1. anatase TiO2 supercell of 8 formula units with 2 Ta substituting for Ti and 2 N for O, lowest arrangement found, stress-free, space group P2221, the ideal anatase cell's axes a ≤ b, single domain at 0 K and fixed strain: LDA (remark: the same calculation in r2SCAN+rVV10 missed its lab check) lowest principal static permittivity 26.6, middle principal static permittivity 54.6, highest principal static permittivity 58.4
2. gas-phase reaction Zn(C2H5)2 + N2H4 → Zn(NH2NH)(C2H5) + C2H6: ωB97M-V//ωB97X-D3(BJ) Eckart tunneling factor at the highest transition state (100 °C) 7.5, Eckart tunneling factor at the highest transition state (200 °C) 3, Eckart tunneling factor at the highest transition state (300 °C) 2, Eckart tunneling factor at the highest transition state (400 °C) 1.6